First-principles data

Hf6RhSe2 (P-62m) | DFT-r2SCAN | principal EFG component Vzz at the Rh site 12.9 ×10²¹ V/m² | EFG asymmetry (Rh) 0.00 | principal EFG component Vzz at the Se site -6.50 ×10²¹ V/m² | EFG asymmetry (Se) 0.00
Ba2Sn2Sb2As (C2/m) | r2SCAN+rVV10 | principal EFG component Vzz at the Ba site -3.75 ×10²¹ V/m² | EFG asymmetry (Ba) 0.05 | Ba NQCC (absolute value) 21.4 MHz | highest-frequency Ba NQR line 10.7 MHz | principal EFG component Vzz at the Sn site 5.81 ×10²¹ V/m² | EFG asymmetry (Sn) 0.23
Y3In (Immm) | DFT-r2SCAN | principal EFG component Vzz at the In site 1.17 ×10²¹ V/m² | EFG asymmetry (In) 0.80 | In NQCC (absolute value) 21.9 MHz | highest-frequency In NQR line 3.45 MHz
Hf3Ge (I-4) | DFT-r2SCAN | principal EFG component Vzz at the Ge site 4.57 ×10²¹ V/m² | EFG asymmetry (Ge) 0.42 | Ge NQCC (absolute value) 21.7 MHz | highest-frequency Ge NQR line 3.56 MHz